Computed values

| compound | space group | case | theory | remark | result |
|---|---|---|---|---|---|
| wurtzite AlN | - | rhenium substituting for aluminum, spin state with total moment 0 μB for defect charge 0 and 1 μB for defect charge -1, metastable form of the defect at charge -1 | HISS | such values missed their lab check | relaxation energy (charge 0, from the geometry of charge -1) 0.83 eV; Huang Rhys factor (charge 0, from the geometry of charge -1) 14; effective phonon energy (charge 0, along the 0/-1 configuration coordinate) 51 meV; relaxation energy (charge -1, from the geometry of charge 0) 0.76 eV; Huang Rhys factor (charge -1, from the geometry of charge 0) 14; effective phonon energy (charge -1, along the 0/-1 configuration coordinate) 46 meV |
| rutile SnO2 | P42/mnm | Re on Sn's site, net spin 2 μB at charge +1 and 3 μB at charge 0 | DD-r²SCAN | such values missed their lab check | relaxation energy (charge +1, from the geometry of charge 0) 0.93 eV; Huang Rhys factor (charge +1, from the geometry of charge 0) 15; effective phonon energy (charge +1, along the +1/0 configuration coordinate) 58 meV; relaxation energy (charge 0, from the geometry of charge +1) 0.98 eV; Huang Rhys factor (charge 0, from the geometry of charge +1) 16; effective phonon energy (charge 0, along the +1/0 configuration coordinate) 57 meV |
| wurtzite ZnO | - | oxygen vacancy defect next to silver substituting for zinc, total spin moment of 1 μB in the 0 charge state and 0 μB in the -1 charge state | HISS | one charge is never the lowest (negative U); such values missed their lab check | relaxation energy (charge 0, from the geometry of charge -1) 0.93 eV; Huang Rhys factor (charge 0, from the geometry of charge -1) 42; effective phonon energy (charge 0, along the 0/-1 configuration coordinate) 19 meV; relaxation energy (charge -1, from the geometry of charge 0) 0.98 eV; Huang Rhys factor (charge -1, from the geometry of charge 0) 36; effective phonon energy (charge -1, along the 0/-1 configuration coordinate) 23 meV |
| diamond cubic Si | Fd-3m | Ge on Si's site next to Te on Si's site, net spin 0 μB at charge +2 and 1 μB at charge +1 | r2SCAN meta-GGA | such values missed their lab check | relaxation energy (charge +2, from the geometry of charge +1) 0.02 eV; Huang Rhys factor (charge +2, from the geometry of charge +1) 0.72; effective phonon energy (charge +2, along the +2/+1 configuration coordinate) 34 meV; relaxation energy (charge +1, from the geometry of charge +2) 0.02 eV; Huang Rhys factor (charge +1, from the geometry of charge +2) 0.70; effective phonon energy (charge +1, along the +2/+1 configuration coordinate) 32 meV |
| alpha-Al2O3 | - | niobium substituting for aluminum, total spin moment of 2 μB in the 0 charge state and 3 μB in the -1 charge state | HISS | such values missed their lab check | relaxation energy (charge 0, from the geometry of charge -1) 1.16 eV; Huang Rhys factor (charge 0, from the geometry of charge -1) 13; effective phonon energy (charge 0, along the 0/-1 configuration coordinate) 80 meV; relaxation energy (charge -1, from the geometry of charge 0) 1.14 eV; Huang Rhys factor (charge -1, from the geometry of charge 0) 13; effective phonon energy (charge -1, along the 0/-1 configuration coordinate) 78 meV |
| 4H-SiC | - | silicon vacancy defect next to gallium substituting for silicon, both defect sites at hexagonal (h) Si positions, net magnetization 2 μB in charge state -1 and 3 μB in charge state -2 | DD-r²SCAN | the same atoms are lower as another defect; the spin is unsure; may be a broken-symmetry spin state; the pair isn't bound at some charges; such values missed their lab check | relaxation energy (charge -1, from the geometry of charge -2) 0.24 eV; Huang Rhys factor (charge -1, from the geometry of charge -2) 3.5; effective phonon energy (charge -1, along the -1/-2 configuration coordinate) 54 meV; relaxation energy (charge -2, from the geometry of charge -1) 0.24 eV; Huang Rhys factor (charge -2, from the geometry of charge -1) 3.5; effective phonon energy (charge -2, along the -1/-2 configuration coordinate) 53 meV |
| quartz (SiO2) | P3_221, trigonal | interstitial potassium atom next to carbon substituting for oxygen, spin state with total moment 2 μB for defect charge +1 and 1 μB for defect charge 0, metastable form of the defect at charge 0 | HISS | such values missed their lab check | relaxation energy (charge +1, from the geometry of charge 0) 1.30 eV; Huang Rhys factor (charge +1, from the geometry of charge 0) 35; effective phonon energy (charge +1, along the +1/0 configuration coordinate) 30 meV; relaxation energy (charge 0, from the geometry of charge +1) 1.23 eV; Huang Rhys factor (charge 0, from the geometry of charge +1) 32; effective phonon energy (charge 0, along the +1/0 configuration coordinate) 31 meV |
| ordered Hf0.5Zr0.5O2 | Pc, monoclinic | carbon substituting for oxygen, O site, 2 Hf + 2 Zr neighbours at a mean 2.19 Å, net moment 1 μB at charge +5 and 0 μB at charge +4 | DD-r²SCAN | it has rearranged away from the named sites; one charge is never the lowest (negative U); an unsure charge correction; a lower structure may be missing; such values missed their lab check | relaxation energy (charge +5, from the geometry of charge +4) 1.60 eV; Huang Rhys factor (charge +5, from the geometry of charge +4) 34; effective phonon energy (charge +5, along the +5/+4 configuration coordinate) 43 meV; relaxation energy (charge +4, from the geometry of charge +5) 1.65 eV; Huang Rhys factor (charge +4, from the geometry of charge +5) 32; effective phonon energy (charge +4, along the +5/+4 configuration coordinate) 48 meV |
| monoclinic HfO2 | P21/c | Sn on Hf's site next to interstitial H, net spin 1 μB at charge 0 and 0 μB at charge -1, in a metastable form at charge 0 | HISS | one charge is never the lowest (negative U); it has rearranged away from the named sites; such values missed their lab check | relaxation energy (charge 0, from the geometry of charge -1) 1.82 eV; relaxation energy (charge -1, from the geometry of charge 0) 2.03 eV |
| beta-Si3N4 | P6_3/m, hexagonal | nitrogen vacancy defect next to oxygen substituting for nitrogen, N sites: CN = 3 to Si, d_avg = 1.73 Å, and CN = 3 to Si, d_avg = 1.74 Å, M = 0 μB (q = 0), 1 μB (q = -1), metastable at q = 0 | HISS | such values missed their lab check | relaxation energy (charge 0, from the geometry of charge -1) 1.02 eV; Huang Rhys factor (charge 0, from the geometry of charge -1) 29; effective phonon energy (charge 0, along the 0/-1 configuration coordinate) 30 meV; relaxation energy (charge -1, from the geometry of charge 0) 1.36 eV; Huang Rhys factor (charge -1, from the geometry of charge 0) 35; effective phonon energy (charge -1, along the 0/-1 configuration coordinate) 35 meV |
| m-ZrO2 | - | interstitial nitrogen atom, spin state with total moment 0 μB for defect charge +1 and 1 μB for defect charge 0, metastable form of the defect at charge +1 | HSE06 hybrid DFT | a lower electronic state was found; one charge is never the lowest (negative U); such values missed their lab check | relaxation energy (charge +1, from the geometry of charge 0) 2.08 eV |
| wurtzite GaN | - | magnesium substituting for gallium next to cadmium substituting for gallium, total spin moment of 2 μB in the 0 charge state and 1 μB in the -1 charge state | HSE06 hybrid DFT | from an extrapolated curve; such values missed their lab check | relaxation energy (charge 0, from the geometry of charge -1) 0.27 eV; Huang Rhys factor (charge 0, from the geometry of charge -1) 6.0 |
| bixbyite Y2O3 | - | nickel substituting for yttrium, Y site type: 6 × O at mean 2.28 Å, spin polarization 1 μB at q = -2 and 0 μB at q = -3, metastable minimum used for q = -3 | r2SCAN meta-GGA | it has rearranged away from the named sites; a lower electronic state was found; such values missed their lab check | relaxation energy (charge -2, from the geometry of charge -3) 1.38 eV; Huang Rhys factor (charge -2, from the geometry of charge -3) 44; effective phonon energy (charge -2, along the -2/-3 configuration coordinate) 27 meV; relaxation energy (charge -3, from the geometry of charge -2) 1.33 eV; Huang Rhys factor (charge -3, from the geometry of charge -2) 51; effective phonon energy (charge -3, along the -2/-3 configuration coordinate) 22 meV |